Calculated properties

Compound  Space group  Theory  Remark  Result
trigonal Ag₂Sc₂ZrS₆  P3̄1m, No. 162  r2SCAN + SOC  The undoped crystal's own electrons and holes change the coefficient by 10 μV/K or more up to 10¹⁸ per cm³ at 900 K, and the second set's often at heavier doping and lower temperature too. Those values hang on the gap, and on giving electrons and holes the same relaxation time. r2SCAN usually makes a gap too narrow. HSE06 gives these bands a gap of 1.69 eV  intrinsic thermopower at 600 K 120 μV K⁻¹; intrinsic thermopower at 900 K 110 μV K⁻¹
monoclinic MgCd₂O₃  Cc, No. 9  r2SCAN + SOC  The undoped crystal's own electrons and holes change the coefficient by 10 μV/K or more up to 10¹⁸ per cm³ at 900 K, and the second set's often at heavier doping and lower temperature too. Those values hang on the gap, and on giving electrons and holes the same relaxation time. r2SCAN usually makes a gap too narrow. HSE06 gives these bands a gap of 2.01 eV  Seebeck coefficient along the maximum-conductivity direction at zero doping and T = 600 K -741 μV K⁻¹; Seebeck coefficient along the maximum-conductivity direction at zero doping and T = 900 K -501 μV K⁻¹; thermopower S at 600 K (undoped, direction of second-highest electrical conductivity) -733 μV K⁻¹; thermopower S at 900 K (undoped, direction of second-highest electrical conductivity) -484 μV K⁻¹; intrinsic S at T = 600 K along the principal axis with the smallest σ -779 μV K⁻¹; intrinsic S at T = 900 K along the principal axis with the smallest σ -519 μV K⁻¹
orthorhombic Sr₂MgBiSb  Cmc2₁, No. 36  HSE06 + SOC  -  intrinsic a-axis thermopower at 600 K -386 μV K⁻¹; intrinsic a-axis thermopower at 900 K -290 μV K⁻¹; Sb (undoped, 600 K) -122 μV K⁻¹; Sb (undoped, 900 K) -42 μV K⁻¹; intrinsic c-axis thermopower at 600 K 178 μV K⁻¹; intrinsic c-axis thermopower at 900 K 102 μV K⁻¹
Cs2HgPdCl6  I4/mmm  r2SCAN + SOC  The undoped crystal's own electrons and holes change the coefficient by 10 μV/K or more up to 10¹⁸ per cm³ at 900 K, and the second set's often at heavier doping and lower temperature too. Those values hang on the gap, and on giving electrons and holes the same relaxation time. r2SCAN usually makes a gap too narrow. HSE06 gives these bands a gap of 2.15 eV  intrinsic thermopower at 600 K -71 μV K⁻¹; intrinsic thermopower at 900 K -1 μV K⁻¹